First-principles data

r2SCAN meta-GGA run on CrAuAl2 (space group P-3m1) (remark: the magnetic order is undecided) finished: highest magnetic moment on any atom = 2.74 Bohr magnetons, J_s = 0.00 T, Fermi-level spin polarization magnitude = 0.00 %
the relaxation of a second structure type (r2SCAN) run on CrMgN2 (space group #166) finished: DFT bandgap difference (chalcopyrite minus original structure) = 0.00 eV, volume difference of the chalcopyrite polymorph relative to the original structure = 26.8 %
r2SCAN+rVV10 run on InNi2Sb3 (space group #1) finished: mass density = 7.28 g cm⁻³, formation energy ΔE_cp relative to the most competing phases = 43 meV atom⁻¹, cohesive energy (E_coh) = 3.68 eV atom⁻¹, total density of states (TDOS) at E_F = 0.34 per eV per atom
r2SCAN meta-GGA run on As2TiV (space group #11), spin-unpolarized finished: mass density = 6.27 g cm⁻³, cohesive energy (E_coh) = 4.53 eV atom⁻¹, total density of states (TDOS) at E_F = 0.966 per eV per atom
r2SCAN meta-GGA run on Ir2Mn (space group #164), (0001) surface finished: vacuum work function = 5.15 eV
PBEsol+DMFT at 600 K with a fixed double counting run on AlCu2S3 (space group #9) finished: minimum of the magnetic-ion character at the VBM and at the CBM (DMFT, 0 if gapless or if the gap is set by a wide band) = 0.00 %
r2SCAN meta-GGA run on CuNbO4 (space group #57) finished: mass density = 5.17 g cm⁻³, formation energy ΔE_cp relative to the most competing phases = 3 meV atom⁻¹, cohesive energy (E_coh) = 5.56 eV atom⁻¹
G₀W₀@HSE06 with spin-orbit coupling run on Sb4Sn3 (space group #215) finished: signed inversion gap at the G0W0 level (negative when bands are inverted) = 0.88 eV, classification margin from one-shot GW = 0.88 eV, persistent inversion energy in the single-shot GW approximation = 0.88 eV